(0001) surface of β-Si3N4 with NH2 and NH coverages of 6.0 and 6.0 nm⁻², surface Si atom (bonded to 4 N; 2.9 Å below the surface's top heavy atom; one of 9 alike) by r2SCAN on r2SCAN+rVV10 geometries => ground-state partial charge on Si from Bader analysis 3.09 e, final-state Bader charge of Si, including the core-hole charge 3.09 e
a-SiO2 with OH coverage of 4.1 nm⁻², Si atom (in C5H15N2Si; bonded to 2 N and C, and to O of the surface) of the adsorbed product of the step O-H* + SiMe2(NMe2)2 → O-SiMe(NMe2)2* + CH4, coverage 0.69 per nm² by r2SCAN on r2SCAN+rVV10 geometries (remark: one small patch, and a learned potential made the glass; the surface is metastable, as it has a lower form; the product may have lower forms) => ground-state partial charge on Si from Bader analysis 3.04 e, final-state Bader charge of Si, including the core-hole charge 2.84 e, adsorbate's uptake of Bader electrons in response to core ionisation (overstates the charge transfer) 0.20
pristine p(2×2)-reconstructed Si(100) with buckled dimers, surface Si atom (bonded to 3 Si, and to S of the adsorbate; 0.4 Å below the adsorbate-free surface's top heavy atom) beside reacted SF6 (split into F3S (on Si) and 3 × F (on Si)), coverage 0.85 per nm² by r2SCAN on r2SCAN+rVV10 geometries (remark: other products may be lower) => ground-state partial charge on Si from Bader analysis 0.31 e, final-state Bader charge of Si, including the core-hole charge -0.82 e
pristine NiSi(010) in the Pnma setting with b as the smallest lattice parameter, surface Si atom (bonded to 4 Ni and Si, and to C of the adsorbate; 0.2 Å above the adsorbate-free surface's top heavy atom; one of 3 alike) beside intact adsorbed aniline, coverage 0.89 per nm² by r2SCAN on r2SCAN+rVV10 geometries (remark: the thin slab distorts; the surface is metastable, as it has a lower form) => ground-state partial charge on Si from Bader analysis 0.71 e, final-state Bader charge of Si, including the core-hole charge -0.21 e, initial-state Si 2p3/2 CLS range over like atoms (max − min) 0.20 eV